Formula & System & Theory & Remark & Result \\
\hline
amorphous SiO2 with 4.1 OH per nm² & tricarbonyl(trimethylenemethane)ruthenium adsorbed on a full inhibitor layer of tris(dimethylamino)(methyl)silane (bound by SiMe(NMe2)3 + H* → SiC5H15N2* + C2H7N; 1.4 per nm²), less one molecule per cell,, 1.45 nm² cell, gas at 10 Pa & transition-state theory on rev-vdW-DF2//r2SCAN+rVV10 & not checked against measurements; one patch of a glass that a learned potential made; the slab has a lower form; with estimated vibrations & log₁₀ of the equilibrium fractional surface coverage of the undissociated molecule at 250 °C, reactions excluded -7.8 \\
amorphous HfO2 surface with an OH density of 6.7 nm⁻² & dimethylbis(methylcyclopentadienyl)hafnium adsorbed on a full inhibitor layer of (dimethylamino)trimethylsilane (bound by SiMe3(NMe2) + H* → SiC3H9* + C2H7N; 2.5 per nm²), in-plane cell area 1.19 nm², pressure of the gas 10 Pa & transition-state theory on optB88-vdW//r2SCAN+rVV10 & not checked against measurements; one patch of a glass that a learned potential made; with estimated vibrations & log₁₀ of the equilibrium fractional surface coverage of the undissociated molecule at 250 °C, reactions excluded -5.6 \\
bare C54-TiSi2(001) & H2O adsorbed on a full inhibitor layer of (dimethylamino)trimethylsilane (bound by SiMe3(NMe2) → SiC3H9* + C2H6N*; 1.3 per nm²), 1.57 nm² cell, gas at 10 Pa & transition-state theory on rev-vdW-DF2//r2SCAN+rVV10 & r2SCAN+rVV10 missed its lab check on layers' densities and losses; the slab has a lower form & log₁₀ of the equilibrium fractional surface coverage of the undissociated molecule at 250 °C, reactions excluded -5.6 \\
bare TiN(100) & WF6 adsorbed on a full inhibitor layer of aniline (bound by aniline → C6H6N* + ½ H2; 4.5 per nm²), 1.78 nm² cell, gas at 10 Pa & transition-state theory on optB88-vdW//r2SCAN+rVV10 & not checked against measurements; with estimated vibrations & log₁₀ of the equilibrium fractional surface coverage of the undissociated molecule at 400 °C, reactions excluded -7.7 \\
bare ruthenium(0001) & tricarbonyl(1,3-cyclohexadiene)ruthenium adsorbed on a full inhibitor layer of pyridine (bound by pyridine → pyridine*; 2.5 per nm²), in-plane cell area 1.57 nm², pressure of the gas 10 Pa & transition-state theory on optB88-vdW//r2SCAN+rVV10 & not checked against measurements; it binds more strongly between the inhibitors; with estimated vibrations & log₁₀ of the equilibrium fractional surface coverage of the undissociated molecule at 250 °C, reactions excluded -7.4 \\
bare molybdenum(110) & MoCl5 adsorbed on a full inhibitor layer of benzenethiol (bound by PhSH → C6H5* + S* + ½ H2; 2.0 per nm²), in-plane cell area 1.54 nm², pressure of the gas 10 Pa & transition-state theory on r2SCAN+rVV10 & not checked against measurements; with estimated vibrations & log₁₀ of the equilibrium fractional surface coverage of the undissociated molecule at 400 °C, reactions excluded 0.0 \\
amorphous Al2O3 surface with an OH density of 7.2 nm⁻² & H2 adsorbed on a full inhibitor layer of ethanethiol (bound by EtSH + OH* → C2H5S* + H2O; 4.5 per nm²), in-plane cell area 1.11 nm², pressure of the gas 10 Pa & transition-state theory on rev-vdW-DF2//r2SCAN+rVV10 & r2SCAN+rVV10 missed its lab check on layers' densities and losses; one patch of a glass that a learned potential made; the slab has a lower form & log₁₀ of the equilibrium fractional surface coverage of the undissociated molecule at 250 °C, reactions excluded -8.0 \\
a-Si3N4 surface bearing 4.3 NH2 groups and 4.3 NH groups per nm² & MoCl5 adsorbed on a full inhibitor layer of methanesulfonic acid (bound by MeSO3H + NH2* → CH3SO3* + NH3; 3.4 per nm²), less one molecule per cell,, in-plane cell area 1.16 nm², pressure of the gas 10 Pa & transition-state theory on r2SCAN+rVV10 & not checked against measurements; one patch of a glass that a learned potential made; the slab has a lower form; with estimated vibrations & log₁₀ of the equilibrium fractional surface coverage of the undissociated molecule at 400 °C, reactions excluded -6.6 \\
bare copper(111) & tetrakis(tert-butoxo)hafnium adsorbed on a full inhibitor layer of ethanol (bound by EtOH → C2H5O* + ½ H2; 4.7 per nm²), in-plane cell area 1.48 nm², pressure of the gas 10 Pa & transition-state theory on optB88-vdW//r2SCAN+rVV10 & not checked against measurements; the inhibitors move aside, over an unknown barrier; with estimated vibrations & log₁₀ of the equilibrium fractional surface coverage of the undissociated molecule at 250 °C, reactions excluded -5.9 \\
bare cobalt(0001) & (cyclopentadienyl)tris(dimethylamido)hafnium adsorbed, in-plane cell area 0.84 nm², pressure of the gas 10 Pa & transition-state theory on r2SCAN+rVV10 & crowded by its periodic images & log₁₀ of the equilibrium fractional surface coverage of the undissociated molecule at 250 °C, reactions excluded -0.1 \\
bare W(110) & MoCl5 adsorbed on a full inhibitor layer of butyl(dimethylamino)dimethylsilane (bound by SiMe2(nBu)(NMe2) → SiC8H20N* + ½ H2; 2.0 per nm²), 1.48 nm² cell, gas at 10 Pa & transition-state theory on optB88-vdW//r2SCAN+rVV10 & not checked against measurements; its electronic state is in doubt; the inhibitors move aside, over an unknown barrier; with estimated vibrations & log₁₀ of the equilibrium fractional surface coverage of the undissociated molecule at 400 °C, reactions excluded 0.0 \\
amorphous InGaZnO4 surface with an OH density of 6.9 nm⁻² & tricarbonyl(trimethylenemethane)ruthenium adsorbed on a full inhibitor layer of (dimethylamino)trimethylsilane (bound by SiMe3(NMe2) + H* → SiC3H9* + C2H7N; 3.4 per nm²), in-plane cell area 1.16 nm², pressure of the gas 10 Pa & transition-state theory on r2SCAN+rVV10 & not checked against measurements; one patch of a glass that a learned potential made; the slab has a lower form; with estimated vibrations & log₁₀ of the equilibrium fractional surface coverage of the undissociated molecule at 250 °C, reactions excluded -10.5 \\
wurtzite CoO(0001) with 5.7 bridging OH per nm² (a model of cobalt's native oxide) & tetrakis(dimethylamido)hafnium adsorbed on a full inhibitor layer of butanethiol (bound by BuSH + OH* → C4H9S* + H2O; 5.7 per nm²), 1.40 nm² cell, gas at 10 Pa & transition-state theory on optB88-vdW//r2SCAN+rVV10 & not checked against measurements; this method nearly closes the oxide's gap; with estimated vibrations & log₁₀ of the equilibrium fractional surface coverage of the undissociated molecule at 250 °C, reactions excluded -8.6 \\
amorphous Si2N2O (1.7 NH2/nm², 3.4 OH/nm², 3.4 NH/nm²) & SiCl4 adsorbed, in-plane cell area 1.18 nm², pressure of the gas 10 Pa & transition-state theory on HSE06-D3(BJ)//r2SCAN+rVV10 & not checked against measurements; one patch of a glass that a learned potential made; the slab has a lower form & log₁₀ of the equilibrium fractional surface coverage of the undissociated molecule at 250 °C, reactions excluded -7.1 \\
bare platinum(111) & MoCl5 adsorbed, in-plane cell area 1.07 nm², pressure of the gas 10 Pa & transition-state theory on optB88-vdW//r2SCAN+rVV10 & not checked against measurements; includes a change of the surface's moments; its electronic state is in doubt & log₁₀ of the equilibrium fractional surface coverage of the undissociated molecule at 250 °C, reactions excluded 0.0 \\
hydroxylated monoclinic ZrO2(-111) with 4.5 bridging OH nm⁻² & RuO4 adsorbed, in-plane cell area 1.33 nm², pressure of the gas 10 Pa & transition-state theory on r2SCAN+rVV10 & not checked against measurements; includes a rearrangement of the surface & log₁₀ of the equilibrium fractional surface coverage of the undissociated molecule at 250 °C, reactions excluded -0.3 \\
native oxide of molybdenum, modeled as amorphous MoO3 with 4.1 OH per nm² & 3-hexyne adsorbed, in-plane cell area 1.46 nm², pressure of the gas 10 Pa & transition-state theory on r2SCAN+rVV10 & not checked against measurements; one patch of a glass that a learned potential made & log₁₀ of the equilibrium fractional surface coverage of the undissociated molecule at 250 °C, reactions excluded -7.8 \\
amorphous Ta2O5 at a coverage of 4.7 OH/nm² after conversion of one O-H* site to O-Ru(EtCp)* by Ru(EtCp)₂ with release of EtCpH & H2 adsorbed, in-plane cell area 1.27 nm², pressure of the gas 10 Pa & transition-state theory on HSE06-D3(BJ)//r2SCAN+rVV10 & not checked against measurements; one patch of a glass that a learned potential made; the adsorbed molecule has a nearly broken bond; the slab has a lower form & log₁₀ of the equilibrium fractional surface coverage of the undissociated molecule at 250 °C, reactions excluded -6.1 \\
Ge(100)-(2×1) with two H per dimer, one on each dimer atom & (dimethylamino)trimethylsilane adsorbed, in-plane cell area 1.28 nm², pressure of the gas 10 Pa & transition-state theory on ωB97M-V//r2SCAN+rVV10 & not checked against measurements & log₁₀ of the equilibrium fractional surface coverage of the undissociated molecule at 250 °C, reactions excluded -8.5 \\
amorphous WO3, OH coverage 4.1 nm⁻² (native WOx model) & MoO2Br2 adsorbed, in-plane cell area 1.46 nm², pressure of the gas 10 Pa & transition-state theory on rev-vdW-DF2//r2SCAN+rVV10 & not checked against measurements; one patch of a glass that a learned potential made & log₁₀ of the equilibrium fractional surface coverage of the undissociated molecule at 250 °C, reactions excluded -8.6 \\
Cu2O(100) with 5.6 bridging OH per nm² (a model of copper's native oxide), carrying the product of O-H* + Ru(PhEt)(Et-chd) → O-Ru(PhEt)(Et-chd·H)* & H2 adsorbed, in-plane cell area 1.43 nm², pressure of the gas 10 Pa & transition-state theory on rev-vdW-DF2//r2SCAN+rVV10 & not checked against measurements & log₁₀ of the equilibrium fractional surface coverage of the undissociated molecule at 250 °C, reactions excluded -7.1 \\